DFT results

amorphous InGaZnO4 of low density (4.75 g/cm³), Zn atom (bonded to 4 O; 3.93 Å from the defect) at an O vacancy holding two H (charge 0; as two H on metals; the missing O was bonded to 2 In, 1 Ga and 1 Zn; nearest metals Zn at 2.0 Å, Ga at 2.4 Å, In at 2.5 Å, In at 2.5 Å and Ga at 3.3 Å) by r²SCAN (remark: such values missed their lab check; a learned potential made the glass; the sign means little, as η is near 1) => ⁶⁷Zn C_Q -5.6 MHz, asymmetry parameter η of the electric field gradient tensor 0.93